Relaxed structures from a DFT study of Bi on Si's site next to Te on Si's site in Si (Fd-3m)

They can include metastable forms, forms that only their symmetry keeps from distorting, and reference structures, such as a clean host or a free molecule. Many lattices were held, and may come from another functional. Learned potentials proposed many of the starting structures, and made any amorphous part.

A supercell with the defect (1 Bi, 214 Si and 1 Te atoms, charge +1), relaxed in r2SCAN:
216
Lattice="16.3327 0 0 0 0 16.3327 0 -16.3327 0" pbc="T T T"
Si 6.128 -15.646 0.687
Si 11.553 -15.647 0.687
Si 3.422 -12.903 0.69
Si 8.843 -12.925 0.684
Si 14.284 -12.913 0.687
Si 0.681 -10.206 0.685
Si 6.131 -10.205 0.683
Si 11.563 -10.204 0.684
Si 3.41 -7.497 0.683
Si 8.843 -7.492 0.684
Si 14.283 -7.491 0.688
Si 0.637 -4.796 0.729
Si 6.136 -4.771 0.684
Si 11.542 -4.783 0.691
Si 3.431 -1.999 0.73
Si 8.844 -2.042 0.685
Si 0.751 -15.52 0.813
Si 14.165 -2.112 0.807
Si 4.765 -14.286 2.046
Si 10.2 -14.284 2.048
Si 2.042 -11.561 2.049
Si 7.485 -11.566 2.045
Si 12.923 -11.56 2.048
Si 4.766 -8.852 2.047
Si 10.205 -8.845 2.046
Si 15.651 -8.848 2.045
Si 7.491 -6.126 2.048
Si 12.925 -6.126 2.046
Si 10.2 -3.402 2.049
Si 7.487 -0.679 2.045
Si 15.633 -14.239 2.093
Si 2.05 -6.142 2.057
Si 4.779 -3.41 2.057
Si 15.631 -3.411 2.087
Si 2.05 -0.657 2.089
Si 12.882 -0.663 2.089
Si 3.422 -15.642 3.43
Si 8.843 -15.65 3.408
Si 14.285 -15.647 3.419
Si 0.68 -12.902 3.43
Si 6.127 -12.927 3.406
Si 11.565 -12.927 3.406
Si 3.406 -10.208 3.408
Si 8.846 -10.208 3.405
Si 14.287 -10.204 3.409
Si 0.679 -7.497 3.413
Si 6.127 -7.489 3.402
Si 11.565 -7.488 3.407
Si 3.402 -4.764 3.409
Si 8.846 -4.767 3.409
Si 14.281 -4.783 3.43
Si 0.676 -2.038 3.416
Si 6.135 -2.041 3.412
Si 11.543 -2.042 3.429
Si 2.042 -14.282 4.771
Si 7.485 -14.287 4.765
Si 12.924 -14.285 4.772
Si 4.766 -11.567 4.765
Si 10.206 -11.567 4.766
Si 15.649 -11.556 4.776
Si 2.047 -8.851 4.768
Si 7.486 -8.847 4.765
Si 12.926 -8.845 4.766
Si 4.768 -6.129 4.762
Si 10.207 -6.126 4.765
Si 15.652 -6.137 4.775
Si 2.042 -3.402 4.767
Si 7.49 -3.406 4.768
Si 12.922 -3.402 4.771
Si 4.776 -0.68 4.774
Si 10.197 -0.677 4.775
Si 15.648 -0.676 4.774
Si 6.131 -15.651 6.128
Si 0.681 -15.648 6.127
Si 11.564 -15.65 6.129
Si 3.406 -12.924 6.125
Si 8.846 -12.928 6.126
Si 14.288 -12.925 6.129
Si 0.682 -10.212 6.123
Si 6.126 -10.208 6.125
Si 11.566 -10.208 6.126
Si 3.408 -7.489 6.122
Si 8.846 -7.488 6.125
Si 14.288 -7.492 6.129
Si 0.681 -4.769 6.125
Si 6.127 -4.77 6.122
Si 11.563 -4.767 6.125
Si 3.407 -2.043 6.125
Si 8.85 -2.044 6.121
Si 14.286 -2.042 6.128
Si 4.767 -14.284 7.479
Si 10.206 -14.287 7.486
Si 15.652 -14.288 7.485
Si 2.047 -11.565 7.482
Si 7.487 -11.567 7.485
Si 12.926 -11.566 7.487
Si 15.649 -8.865 7.467
Si 4.767 -8.847 7.485
Si 10.207 -8.847 7.485
Si 2.046 -6.131 7.477
Si 7.486 -6.127 7.485
Si 12.924 -6.126 7.48
Si 4.77 -3.407 7.477
Si 10.204 -3.406 7.482
Si 15.65 -3.407 7.48
Si 2.046 -0.677 7.48
Si 7.506 -0.677 7.466
Si 12.927 -0.679 7.485
Si 8.844 -15.65 8.84
Si 3.41 -15.649 8.834
Si 14.284 -15.646 8.844
Si 0.679 -12.921 8.837
Si 6.127 -12.931 8.844
Si 11.566 -12.927 8.845
Si 3.408 -10.211 8.845
Si 8.846 -10.208 8.846
Si 14.289 -10.205 8.841
Si 0.69 -7.528 8.805
Si 6.125 -7.486 8.847
Si 11.569 -7.488 8.845
Si 3.407 -4.77 8.836
Si 8.85 -4.77 8.845
Si 14.287 -4.771 8.835
Si 6.167 -2.053 8.805
Si 0.686 -2.048 8.832
Si 11.559 -2.041 8.837
Si 15.64 -6.198 10.132
Si 4.838 -0.666 10.133
Si 2.05 -14.276 10.192
Si 7.493 -14.284 10.204
Si 12.926 -14.286 10.206
Si 4.769 -11.571 10.203
Si 10.207 -11.567 10.205
Si 15.653 -11.557 10.195
Si 2.046 -8.855 10.202
Si 12.924 -8.852 10.205
Si 7.487 -8.847 10.205
Si 4.765 -6.125 10.207
Si 10.21 -6.129 10.204
Si 2.045 -3.405 10.189
Si 7.494 -3.407 10.202
Si 12.915 -3.41 10.192
Si 10.197 -0.68 10.195
Si 15.656 -0.685 10.187
Si 0.637 -15.606 11.541
Si 11.542 -15.642 11.55
Si 14.281 -12.903 11.55
Si 0.673 -4.861 11.47
Si 3.503 -2.032 11.468
Si 14.242 -1.999 11.541
Si 6.137 -15.649 11.561
Si 3.403 -12.924 11.569
Si 8.847 -12.924 11.566
Si 0.681 -10.208 11.565
Si 6.127 -10.211 11.564
Si 11.563 -10.208 11.566
Si 3.408 -7.497 11.564
Si 8.85 -7.489 11.564
Si 14.289 -7.497 11.562
Si 6.135 -4.77 11.565
Si 11.563 -4.764 11.569
Si 8.847 -2.043 11.565
Si 15.456 -3.607 12.729
Si 2.244 -0.487 12.728
Si 4.78 -14.276 12.921
Si 10.2 -14.282 12.93
Si 15.63 -14.245 12.921
Si 2.042 -11.565 12.93
Si 7.49 -11.565 12.925
Si 12.922 -11.561 12.93
Si 4.77 -8.855 12.926
Si 10.203 -8.851 12.925
Si 15.65 -8.852 12.925
Si 2.045 -6.141 12.926
Si 7.494 -6.131 12.926
Si 12.914 -6.142 12.922
Si 4.783 -3.405 12.926
Si 10.204 -3.403 12.93
Si 7.492 -0.677 12.925
Si 12.883 -0.657 12.922
Te 1.299 -2.667 13.672
Si 14.158 -15.519 14.221
Si 3.431 -15.606 14.334
Si 8.844 -15.648 14.291
Si 0.676 -12.917 14.296
Si 6.135 -12.921 14.292
Si 11.541 -12.902 14.292
Si 3.407 -10.208 14.291
Si 8.849 -10.211 14.29
Si 14.287 -10.206 14.291
Si 0.687 -7.501 14.285
Si 6.166 -7.528 14.282
Si 11.558 -7.497 14.293
Si 3.501 -4.861 14.298
Si 8.847 -4.769 14.291
Si 14.243 -4.797 14.335
Si 6.14 -2.048 14.286
Si 11.555 -2.038 14.296
Bi 15.776 -0.792 15.527
Si 15.655 -6.149 15.649
Si 4.785 -0.685 15.649
Si 7.487 -14.288 15.653
Si 2.051 -14.245 15.674
Si 12.878 -14.238 15.671
Si 4.776 -11.557 15.652
Si 10.195 -11.556 15.655
Si 15.648 -11.559 15.656
Si 2.046 -8.852 15.654
Si 7.505 -8.865 15.656
Si 12.926 -8.848 15.653
Si 4.839 -6.198 15.664
Si 10.197 -6.137 15.652
Si 7.491 -3.407 15.655
Si 12.885 -3.411 15.673
Si 10.198 -0.676 15.656
Si 2.243 -3.606 15.849
